{"compound": "otherwise H-terminated Si(110)", "system": "band of the Si-H stretch of SiH bonded to three Si (one mode per cell) at the reacting site after the step SiH2Cl2(g) → SiHCl2* + H* (at two bonded surface atoms (bare Ge and bare Ge)), supercell cross-section 1.3 nm²", "method": "rev-vdW-DF2", "remark": "the product may have lower forms", "harmonic vibrational wavenumber ν̃ [cm^-1]": 2091}
{"compound": "α-cristobalite SiO2(101) with 4.9 single silanols per nm²", "system": "band of the antisymmetric Si-O stretch of O bonded to two Si (one mode per cell) at the reacting site after the step O-H* + Si(nPr)Cl3 → O-Si(nPr)Cl2* + HCl, 1.6 nm² cell", "method": "rev-vdW-DF2", "remark": "such values missed their lab check in r2SCAN+rVV10; the product may have lower forms", "harmonic vibrational wavenumber ν̃ [cm^-1]": 1064}